{"formula": "hexagonal TaMoS2Se2", "sg": "P-6m2, hexagonal", "xc": "PBE+D3(BJ)", "density of states within about 0.2 eV of the Fermi level [states/eV per atom]": 0.450}
{"formula": "tetragonal BiCuSeO", "sg": "P4/nmm, tetragonal", "xc": "PET-OMat-S (machine-learned potential)", "remark": "without LO-TO splitting", "top optical phonon [cm-1]": 410}
{"formula": "In2VPO8", "sg": "Amm2", "xc": "DFT (r2SCAN)", "remark": "doubtful", "hole mass (harmonic mean over directions) [m_e]": 1.688}
{"formula": "hexagonal CuCd4Sb3", "sg": "P-6m2, hexagonal", "case": "pressure: 1 GPa", "xc": "DFT (PBEsol)", "volume [Å³/atom]": 23.7}